Simulation summary

Within RPBE//r2SCAN+rVV10, the etch step (*O)2Si(OH)2 + HF(g) + HF(g) → (*O)SiF(OH)2 + *OH + HF(g) (HF breaking the Si-O back bond, with a second HF as the proton's relay) on α-quartz SiO2(0001) with 9.7 geminal silanols per nm² (1.44 nm² cell) (remark: r2SCAN+rVV10 missed its lab check on barriers; a higher saddle may lie on the way; a lower path may exist; the saddle covers only a later part of the step) is found to have an activation energy from the adsorbed state of 1.80 eV and a transition-state energy vs. reactants at infinite separation of 1.20 eV.
The reaction Ge2H6(g) → GeH3* + GeH3* (dissociative adsorption; the two halves go to facing atoms of two dimer rows) at whichever two nearby dimer atoms give the lowest path (bare Si and bare Si) on biaxially strained (+3.0%) clean Si(001)-(2×1) (A = 2.51 nm² per surface cell) was studied in RPBE//r2SCAN+rVV10 (remark: r2SCAN+rVV10 missed its lab check on barriers; the path was followed in a higher electronic state), where its activation energy from the adsorbed state equals 0.66 eV, its saddle-point energy relative to the separated reactants equals 0.72 eV, its activation energy of the reverse reaction equals 2.28 eV and its effective energy barrier (largest climb from any state to any later state on the path) equals 0.72 eV.
Within HSE06-D3(BJ)//r2SCAN+rVV10, the etch step (*Ge)2(*SiH)GeH + H2O2(g) → (*Ge)(*SiH)GeH(OH) + *Ge(OH) (H2O2 breaking the Ge-Ge back bond) on Si0.5Ge0.5(100)-(2×1) with one H per dimer atom (surface area of 1.22 nm² per cell) (remark: r2SCAN+rVV10 missed its lab check on barriers; a higher saddle may lie on the way; a lower path may exist; a structure isn't fully relaxed; its electronic state is in doubt; one random arrangement of the alloy; other bonds change too; the etchant has already bound at the start; the saddle may be that of another motion) is found to have an ETS − E_intermediate of 4.20 eV and a transition-state energy vs. reactants at infinite separation of 0.79 eV.
Within HSE06-D3(BJ)//r2SCAN+rVV10, the reaction [C5H7O2]* + Hf(NEtMe)4 → NEtMe* + [C5H7O2]Hf(NEtMe)3 (Hf(NEtMe)4 = tetrakis(ethylmethylamido)hafnium) at a full inhibitor layer of acetylacetone (enol) (bound by Hacac + NH2* → C5H7O2* + NH3; 3.4 per nm²), less one molecule per cell, on amorphous Si3N4 with 4.3 NH2 and 4.3 NH per nm² (1.16 nm² cell) (remark: not checked against measurements; crowded by its periodic images; from a constrained structure, not a true saddle; its edge-sharing tetrahedra may be unusually reactive; one patch of a glass that a learned potential made; the slab has a lower form) is found to have an activation barrier from the adsorbed state of 4.22 eV.